Computed values

| Formula | Case | Method | Remark | Result |
|---|---|---|---|---|
| hydrolytic cleavage of the Si-Si bond of Si(SiH$_{3}$)$_{2}$F-SiH$_{3}$ in liquid water (cluster model for Si) | associative pathway in pure water, 3 extra explicit H2O | ωB97M-V/C-PCM//B3LYP-D4 | this method missed its lab check | G$_{rel}$ of the reactant complex (RC) at 25 °C, with the infinitely separated reactants set to zero 19.1 kJ/mol; free energy ΔG of the reaction intermediate referenced to infinitely separated reactants (adduct, 25 °C) 86.3 kJ/mol; relative Gibbs energy of TS2 at 25 °C (Si-Si bond cleavage and 2 H transfers, separated reactants = 0) 115.3 kJ/mol; ΔG(separated reactants → product complex) at 25 °C -72.3 kJ/mol |
| aqueous-phase H$_{2}$O$_{2}$ oxidation of the Si-Si bond in a SiH$_{2}$(OH)-Si(SiH$_{3}$)$_{2}$GeH$_{3}$ cluster representing SiGe | explicit solvation by 3 extra waters, 1 molar etchant, oxidation in more than one elementary step | PBE0-D3(BJ)/SMD//B3LYP-D4 | this method missed its lab check | G$_{rel}$ of the reactant complex (RC) at 25 °C, with the infinitely separated reactants set to zero 16.3 kJ/mol; G$_{rel}$ of the 1st intermediate (adduct, T = 25 °C, referenced to separated reactants) 72.5 kJ/mol; ΔG of the second intermediate vs. separated reactants (adduct, 25 °C) 49.7 kJ/mol; Gibbs energy of the third transition state relative to the separated reactants (Si-O forms, Si-Si breaks, O-O breaks and H transfer, 25 °C) 70.2 kJ/mol; ΔG(separated reactants → product complex) at 25 °C -457.4 kJ/mol |